Calculated properties

Tl2Rb2Br5 in No. 46 / r2SCAN+rVV10 / DOS at E_F with SOC 0.12 per eV per atom
Au3Sr2Ba3 in No. 8 / r2SCAN / DOS at E_F with SOC 0.73 per eV per atom
Au2Ni3Ba in No. 191 / r2SCAN / DOS at E_F with SOC 0.71 per eV per atom
MgNi2-type Co2Ta / r2SCAN / DOS at E_F with SOC 1.25 per eV per atom / cohesive energy with SOC 5.69 eV atom⁻¹
Al14Ta in No. 136 / r2SCAN / DOS at E_F with SOC 0.36 per eV per atom / cohesive energy with SOC 3.85 eV atom⁻¹
InPt7B2 in No. 21 / r2SCAN / DOS at E_F with SOC 0.41 per eV per atom
PtMo2 in No. 12 / r2SCAN / DOS at E_F with SOC 0.63 per eV per atom
PtY6Se2S3 in No. 12 / r2SCAN / DOS at E_F with SOC 0.39 per eV per atom
PdPtCu4 in F-43m / r2SCAN / DOS at E_F with SOC 0.32 per eV per atom
U3NiRu2Al3 in P-62m / r2SCAN / DOS at E_F with SOC 0.49 per eV per atom
Dy3SnC in Pm-3m / r2SCAN / DOS at E_F with SOC 0.40 per eV per atom
Tl2LaLi in No. 225 / r2SCAN / DOS at E_F with SOC 0.24 per eV per atom
ZnCsSbTe3 in No. 63 / r2SCAN+rVV10 / DOS at E_F with SOC 0.04 per eV per atom
AuRhZr in No. 194 / r2SCAN / DOS at E_F with SOC 0.57 per eV per atom
PtPd3Mg2 in No. 65 / r2SCAN / DOS at E_F with SOC 0.44 per eV per atom
HfAu4In in C2/m / r2SCAN / DOS at E_F with SOC 0.18 per eV per atom
PtIrRh2La6 in No. 146 / r2SCAN / DOS at E_F with SOC 0.67 per eV per atom / cohesive energy with SOC 5.27 eV atom⁻¹
Ir3Fe3Si2 in No. 160 / r2SCAN / DOS at E_F with SOC 0.45 per eV per atom / cohesive energy with SOC 5.64 eV atom⁻¹
Sc2AgAu in P4/mmm / r2SCAN / DOS at E_F with SOC 0.68 per eV per atom
Mg2SbS in No. 166 / r2SCAN / DOS at E_F with SOC 0.24 per eV per atom
AlZnAu6Mg2 in No. 2 / r2SCAN / DOS at E_F with SOC 0.27 per eV per atom
AuPd12Cr3 in No. 123 / r2SCAN / DOS at E_F with SOC 1.34 per eV per atom
PdInSn in Fmmm / r2SCAN / DOS at E_F with SOC 0.38 per eV per atom
IrRuRbAs2 in No. 119 / r2SCAN / DOS at E_F with SOC 0.24 per eV per atom
V3TaTe8 in No. 166 / r2SCAN+rVV10 / DOS at E_F with SOC 0.47 per eV per atom
VAu4 in I4/m / r2SCAN / DOS at E_F with SOC 0.44 per eV per atom
MnMoWTi in No. 216 / r2SCAN / DOS at E_F with SOC 0.54 per eV per atom
ordered Hg0.8Cd0.2Se in No. 119 / r2SCAN+rVV10 / DOS at E_F with SOC 0.00 per eV per atom
Au2In2Sn in Cmcm / r2SCAN / DOS at E_F with SOC 0.34 per eV per atom
Ba2Sn8Bi in P-1 / r2SCAN / DOS at E_F with SOC 0.40 per eV per atom
Pd4Hf2ScGe4 in No. 71 / r2SCAN / DOS at E_F with SOC 0.45 per eV per atom
Au3Nd10As8O10 in No. 87 / r2SCAN / DOS at E_F with SOC 0.05 per eV per atom